Computed values

CuMg$_2$Sc in #139
functional: r2SCAN meta-GGA
elastic constant (C11): 92.4 GPa
elastic constant (C12): 35.4 GPa
elastic constant (C13): 48.1 GPa
elastic constant (C33): 71.0 GPa
elastic constant (C44): 46.6 GPa
elastic constant (C66): 42.6 GPa

NiSrSi in #14
functional: r2SCAN meta-GGA
elastic constant (C46): -4.5 GPa

MnInZrF7 in Cmcm
functional: r2SCAN+U
elastic constant (C44): 10.4 GPa
elastic constant (C55): 13.3 GPa
elastic constant (C66): 21.0 GPa

SnHgSe in #63
functional: r2SCAN+rVV10
elastic constant (C44): 5.2 GPa
elastic constant (C55): 12.9 GPa
elastic constant (C66): 25.5 GPa

C$_3$H$_{15}$Cl$_3$MnNO$_3$P in #4
functional: r2SCAN+rVV10
elastic constant (C46): -1.5 GPa

Pd$_2$CaSr$_2$ in #71
functional: r2SCAN meta-GGA
elastic constant (C44): 3.5 GPa
elastic constant (C55): 26.1 GPa
elastic constant (C66): 20.0 GPa

Bi$_3$Ca$_8$Sb$_3$ in #5
functional: r2SCAN+rVV10
elastic constant (C44): 16.3 GPa
elastic constant (C55): 27.9 GPa
elastic constant (C66): 15.2 GPa
elastic constant (C15): 0.0 GPa
elastic constant (C25): 1.0 GPa
elastic constant (C35): -4.5 GPa

AgP$_2$ in #14
functional: r2SCAN meta-GGA
elastic constant (C44): 41.4 GPa
elastic constant (C55): 48.2 GPa
elastic constant (C66): 25.2 GPa
elastic constant (C15): 4.4 GPa
elastic constant (C25): -4.8 GPa
elastic constant (C35): -20.1 GPa

FeTaGe in #62
functional: r2SCAN meta-GGA
elastic constant (C11): 291 GPa
elastic constant (C12): 178 GPa
elastic constant (C13): 105 GPa
elastic constant (C22): 257 GPa
elastic constant (C23): 136 GPa
elastic constant (C33): 283 GPa

C$_{14}$H$_{14}$CoN$_2$O$_8$ in #2
functional: r2SCAN+rVV10
elastic constant (C24): -4.6 GPa
elastic constant (C25): 1.3 GPa
elastic constant (C26): -5.7 GPa
elastic constant (C34): -29.2 GPa
elastic constant (C35): 18.5 GPa
elastic constant (C36): -4.6 GPa

WCa$_3$N$_4$ in #31
functional: r2SCAN meta-GGA
elastic constant (C44): 58.0 GPa
elastic constant (C55): 62.2 GPa
elastic constant (C66): 15.1 GPa

CdSiN$_2$ in #33
functional: r2SCAN meta-GGA
elastic constant (C44): 104 GPa
elastic constant (C55): 71.5 GPa
elastic constant (C66): 112 GPa

Rh$_6$La$_2$Sb in #12
functional: r2SCAN meta-GGA
elastic constant (C11): 230 GPa
elastic constant (C12): 115 GPa
elastic constant (C13): 109 GPa
elastic constant (C22): 227 GPa
elastic constant (C23): 101 GPa
elastic constant (C33): 195 GPa

SnAu$_8$Ca$_3$ in #160
functional: r2SCAN meta-GGA
elastic constant (C11): 129 GPa
elastic constant (C12): 81.8 GPa
elastic constant (C13): 66.5 GPa
elastic constant (C33): 132 GPa
elastic constant (C44): 14.6 GPa
elastic constant (C14): -1.9 GPa

Ta4SnC2P in P-6m2
functional: r2SCAN meta-GGA
elastic constant (C11): 331 GPa
elastic constant (C12): 119 GPa
elastic constant (C13): 169 GPa
elastic constant (C33): 337 GPa
elastic constant (C44): 125 GPa

In$_2$RhEu in #63
functional: r2SCAN meta-GGA
elastic constant (C44): 36.6 GPa
elastic constant (C55): 61.3 GPa
elastic constant (C66): 22.5 GPa